{"formula": "Ni2(SO4)3", "sg": "R-3, rhombohedral", "xc": "HSE", "calculated least direct gap [eV]": 1.03}
{"formula": "TlSc(BO3)2", "sg": "R-3, rhombohedral", "xc": "HSE", "calculated least direct gap [eV]": 4.53, "calculated band gap with spin-orbit coupling [eV]": 4.00, "calculated least direct gap with spin-orbit coupling [eV]": 4.54}
{"formula": "C16H12BClN2", "sg": "P21, monoclinic", "xc": "HSE", "calculated least direct gap [eV]": 2.69, "calculated band gap with spin-orbit coupling [eV]": 2.69}
{"formula": "norsethite BaMg(CO3)2", "sg": "R-3c, rhombohedral", "xc": "GW (G₀W₀@r2SCAN)", "calculated least direct gap [eV]": 7.90, "quasiparticle weight at valence top": 0.80, "quasiparticle weight at conduction bottom": 0.86, "calculated band gap with spin-orbit coupling [eV]": 7.90, "calculated least direct gap with spin-orbit coupling [eV]": 7.90}
{"formula": "HoCuW2O8", "sg": "P2/c, monoclinic", "xc": "HSE", "remark": "4f levels left out", "calculated least direct gap [eV]": 2.28, "calculated band gap with spin-orbit coupling [eV]": 2.04, "calculated least direct gap with spin-orbit coupling [eV]": 2.23}
{"formula": "LiP5", "sg": "Pna21, orthorhombic", "xc": "HSE", "calculated least direct gap [eV]": 1.98, "calculated band gap with spin-orbit coupling [eV]": 1.97}
{"formula": "Ca3BN2I3", "sg": "R32", "xc": "HSE", "calculated least direct gap [eV]": 4.74, "calculated band gap with spin-orbit coupling [eV]": 4.58, "calculated least direct gap with spin-orbit coupling [eV]": 4.58}
{"formula": "Rb2LiVSe4", "sg": "Fddd", "xc": "HSE", "calculated least direct gap [eV]": 2.07, "calculated band gap with spin-orbit coupling [eV]": 2.06}
{"formula": "La2TaO4Cl3", "sg": "Pmmn, orthorhombic", "xc": "HSE", "calculated least direct gap [eV]": 5.31, "calculated band gap with spin-orbit coupling [eV]": 5.25, "calculated least direct gap with spin-orbit coupling [eV]": 5.25}
{"formula": "Lu2SnAt2", "sg": "R-3m, rhombohedral", "xc": "HSE", "calculated least direct gap [eV]": 1.07, "calculated band gap with spin-orbit coupling [eV]": 0.00}
{"formula": "BaCu(PO4)F", "sg": "P212121, orthorhombic", "xc": "HSE", "calculated least direct gap [eV]": 3.99}
{"formula": "C9H10Cl2CuN2", "sg": "P-1, triclinic", "xc": "HSE", "calculated least direct gap [eV]": 3.12}